DFT results

Q: What does rev-vdW-DF2//r²SCAN+rVV10 give for Mo(CO)6 adsorbed on a full inhibitor layer of ethanol (bound by EtOH → C2H5O* + ½ H2; 6.7 per nm²) on bare TiN(100) (1.78 nm² cell) (remark: not checked against measurements; its electronic state is in doubt)?
A: The adsorption energy of the intact molecule, negative when bound is -0.27 eV.

Task: estimate the transition-state theory on r²SCAN+rVV10 result for the reaction [C2H3O2]* + CoCp(CO)2 → [C2H3O2]Co(C5H5)(CO)* + CO (CoCp(CO)2 = dicarbonyl(cyclopentadienyl)cobalt) at a full inhibitor layer of acetic acid (bound by AcOH + OH* → C2H3O2* + H2O; 3.4 per nm²), less one molecule per cell, on a-SiO2 slab with 4.1 surface OH per nm² (1.45 nm² cell, gas at 10 Pa) (remark: not checked against measurements; a structure isn't fully relaxed; one patch of a glass that a learned potential made; the slab has a lower form; with estimated vibrations).
Answer: kB T² d ln k_des/dT for the gaseous product at 250 °C 0.22 eV, lg(A/s⁻¹), desorption of the gaseous product, T = 250 °C 14.8 and 250 °C desorption rate constant of the gaseous product, as log10(k/s⁻¹) 12.7

Q: What does HSE06-D3(BJ)//r²SCAN+rVV10 give for MoCl5 adsorbed on a full inhibitor layer of (dimethylamino)trimethylsilane (bound by SiMe3(NMe2) + H* → SiC3H9* + C2H7N; 3.1 per nm²) on hydroxylated monoclinic HfO2(-111), with 2.3 terminal OH and 2.3 bridging OH per nm² (1.31 nm² cell) (remark: not checked against measurements)?
A: The adsorption energy of the intact molecule, negative when bound is -0.54 eV.

Q: What does r²SCAN+rVV10 give for the reaction WF6 → WF5* + F* at a full inhibitor layer of acetylacetone (enol) (bound by Hacac → C5H7O2* + ½ H2; 2.7 per nm²) on clean tungsten (110) surface (1.48 nm² cell) (remark: the inhibitors move aside, over an unknown barrier)?
A: The Bader charge of the reacting F atom at the transition state is -0.73 e.

Task: estimate the transition-state theory on rev-vdW-DF2//r²SCAN+rVV10 result for (2,4-dimethylpentadienyl)(ethylcyclopentadienyl)ruthenium adsorbed on clean molybdenum (110) surface (1.12 nm² cell, gas at 10 Pa) (remark: this method missed its lab check on desorption; crowded by its periodic images; the adsorbed molecule has a nearly broken bond).
Answer: log10 of the fractional coverage of physisorbed or chemisorbed intact molecules in equilibrium with the gas at 250 °C, not counting reactions 0.0

Task: estimate the transition-state theory on r²SCAN+rVV10 result for HfCl4 adsorbed on a full inhibitor layer of phenylphosphonic acid (bound by PhPO3H2 → PC6H6O3* + ½ H2; 4.7 per nm²) on bare Cu(111) (1.48 nm² cell) (remark: not checked against measurements; with estimated vibrations).
Answer: log10 of the molecular desorption rate constant in s⁻¹ at 150 °C 12.6

Q: What does r²SCAN+rVV10 give for the reaction Hf(NMe2)4 → Hf(NMe2)3* + NMe2* (Hf(NMe2)4 = tetrakis(dimethylamido)hafnium) at a full inhibitor layer of pentanenitrile (bound by BuCN → C5H8N* + ½ H2; 2.5 per nm²) on bare Ru(0001) (1.57 nm² cell) (remark: not checked against measurements; the inhibitors move aside, over an unknown barrier)?
A: The E(adsorbed products) − E(separated reactants) is 0.19 eV.

Q: What does transition-state theory on optB88-vdW//r²SCAN+rVV10 give for the reaction RuCp2 → C10H9Ru* + H* (by C-H scission; RuCp2 = bis(cyclopentadienyl)ruthenium) on pristine NiSi(010) in the Pnma setting, where b is the smallest lattice parameter (1.13 nm² cell, gas at 10 Pa) (remark: r2SCAN+rVV10 missed its lab check on sticking probabilities; a higher saddle may lie on the way; crowded by its periodic images; the adsorbed molecule has a nearly broken bond; the slab has a lower form; with estimated vibrations)?
A: The Ea(from adsorbed state, 250 °C) in the Arrhenius rate law is 1.34 eV and the log10 of the first-order rate constant for reaction of the adsorbed species, in s⁻¹, at 250 °C is -0.6.